- sinoite (disilicon dinitride oxide), boron–vacancy defect pair (B$_{Si}$–V$_{O}$), charge state 0, total spin 1/2, approximate point group C1: PBEsol on HSE06 geometries net spin on all the B atoms 0.03 electrons, net spin on all the N atoms 0.28 electrons, net spin on all the O atoms 0.03 electrons, net spin on all the Si atoms 0.66 electrons
- clean anatase TiO$_2$(101) with adsorbed HfCl$_4$, molecular adsorption, coverage 0.86 nm⁻²: HSE06-D3//r2SCAN+rVV10 (remark: not checked against measurements) adsorption energy (negative if bound) -2.90 eV
- W(CO)6 adsorbed on α-cristobalite SiO2(101) with 4.9 single silanols per nm², coverage 0.61 per nm², intact: r2SCAN+rVV10 net Bader charge on the adsorbate -0.01 e, vacuum level shift on adsorption 0.02 eV
- nickel monosilicide (Pnma), germanium dopant on a silicon site (Ge$_{Si}$): r²SCAN Bader charge of Ge 0.21 e, magnetic moment of Ge 0.0 μB, relaxation volume 2.8 Å³, shortest Ge-Ni distance 2.31 Å, shortest Ge-Si distance 2.69 Å
- bare α-Al2O3(0001), reaction HfCl4 → HfCl3* + Cl* (dissociative adsorption), 1.37 nm² cell: RPBE//r2SCAN+rVV10 (remark: not checked against measurements) adsorption energy before reaction (negative if bound) -2.32 eV, reaction energy (from the separated reactants to the product) -2.42 eV, reaction energy (from the separated reactants to the product, at the best site found) -2.83 eV
- interstitial F at the asymmetric 52.2° grain boundary (3 -4 0)/(2 -11 10) (Σ75) in fcc Cu, site ranked 1 of 62 from the most stable by a learned potential, 1.04 solute atoms per nm²: GGA-PBEsol (remark: not checked against measurements) segregation energy from its most stable site in bulk Cu (negative if bound) -1.27 eV
- rutile TiO2 with 6 Zr for Ti in 8 formula units, one quasi-random cell, stress-free, space group Cm, the ideal rutile cell's axes a ≤ b, single domain at 0 K and fixed strain: DFT-LDA (remark: the same calculation in r2SCAN+rVV10 missed its lab check; the cell is polar, so this may be a frozen ferroelectric's response; undoped rutile TiO2 comes out much too soft) lowest principal static permittivity 39.2, middle principal static permittivity 43.0, highest principal static permittivity 56.8
- amorphous In$_2$O$_3$ (a-In$_2$O$_3$), In atom (bonded to 6 O; 3.76 Å from the defect) at interstitial H (charge -1; as H on metal; nearest metals In at 1.8 Å, In at 1.9 Å, In at 2.8 Å, In at 2.9 Å and In at 3.5 Å): LAK on r2SCAN geometries (remark: such values missed their lab check, which had only other elements; a learned potential made the glass; usually not the lowest form at this charge) quadrupole coupling C_Q of ¹¹⁵In 196 MHz
- amorphous HfO$_2$ sandwiched between two Pt(111) electrodes, mean line of the regular O atoms 3 to 5.5 Å from the metal in the amorphous HfO2 in a stack: PBEsol ΔSCF on r2SCAN geometries (remark: one small model of the interface; the stack has a lower, rebuilt form; the oxide's binding energies are probably too high) core-level O 1s binding energy (from the Fermi level, calibrated to one measured line) 529.84 eV
- elementary step NH$_2$N* + * → NH$_2$* + N* on Ru(0001): harmonic transition-state theory on r2SCAN+rVV10//rev-vdW-DF2 (remark: the same calculation in rev-vdW-DF2 missed its lab check on barriers) log10 of the forward rate constant in s⁻¹ (200 °C) 7.9, log10 of the forward rate constant in s⁻¹ (300 °C) 8.8, log10 of the forward rate constant in s⁻¹ (400 °C) 9.5, log10 of the backward rate constant in s⁻¹ (300 °C, per site at unit coverages) -6.5
- amorphous InGaZnO4, O atom (bonded to 1 In, 2 Ga and 1 Zn; 3.15 Å from the defect) at an O vacancy holding one H (charge +1; as H on metal; the missing O was bonded to 2 In and 1 Ga; nearest metals Ga at 1.9 Å, In at 2.1 Å, In at 2.7 Å, In at 3.5 Å and In at 3.6 Å): LAK on r2SCAN geometries (remark: such values missed their lab check; a learned potential made the glass) quadrupole coupling C_Q of ¹⁷O 3.80 MHz
- bare Pt(111) surface, MoO2Cl2 adsorbed on a full inhibitor layer of trimethoxy(propyl)silane (bound by Si(nPr)(OMe)3 → SiC6H15O3* + ½ H2; 1.8 per nm²), 1.67 nm² supercell: transition-state theory on r2SCAN+rVV10 (remark: not checked against measurements; with estimated vibrations) Arrhenius activation energy of molecular desorption (400 °C) 0.44 eV, log10 of the prefactor of molecular desorption in s⁻¹ (400 °C) 16.4, log10 of the rate constant of molecular desorption in s⁻¹ (250 °C) 12.1, log10 of the rate constant of molecular desorption in s⁻¹ (400 °C) 13.1
- O at the asymmetric 35.4° grain boundary (1 -4 1)/(-11 -4 5) (Σ27) in bcc Mo, lowest arrangement found, 6.33 solute atoms per nm²: GGA-PBEsol (remark: not checked against measurements; the solute changed the boundary's structure) segregation energy from its most stable site in bulk Mo (negative if bound) (mean per solute atom) -2.78 eV
- reaction of adsorbed TiCl$_2$ with adsorbed H to form adsorbed TiCl and adsorbed HCl on the Si-terminated (111) surface of TiSi$_2$ in the C54 structure: optB88-vdW//rev-vdW-DF2 (remark: this method puts whole depositions too far uphill) reaction energy (each species adsorbed separately) 1.23 eV
- pristine Pd(111), O atom (in ClMoO2; bonded to Mo, and to Pd of the surface) of the adsorbed product of the step MoO2Cl2 → MoO2Cl* + Cl*, adsorbed at an areal density of 0.95/nm²: r2SCAN ΔSCF on r2SCAN+rVV10 geometries (remark: not checked against measurements; the product may have lower forms) core-level O 1s binding-energy shift (relative to O bonded to Mo in gaseous MoO2Cl2, after adding the adsorbate-free surface's work function) -3.42 eV, initial-state part of the O 1s shift (relative to O bonded to Mo in gaseous MoO2Cl2, after adding the adsorbate-free surface's work function) -0.48 eV, final-state (screening) part of the O 1s shift (relative to O bonded to Mo in gaseous MoO2Cl2, after adding the adsorbate-free surface's work function) -2.94 eV
- aqueous cleavage of the Si-Si bond of SiH2-SiH2 in the ring SiH2(SiH2)3 (a cluster model of amorphous silicon) by F⁻, 3 extra explicit H2O, [etchant] = 1 M, associative pathway: DLPNO-CCSD(T)/CBS//B3LYP-D4 plus ωB97M-V/SMD solvation (remark: this method missed its lab check) Gibbs energy barrier at 25 °C (largest rise from the reactants or any minimum reached first) 60.3 kJ/mol, log10 of the Eyring rate per bond in s⁻¹ (25 °C, 1 mol/L of etchant) 2.2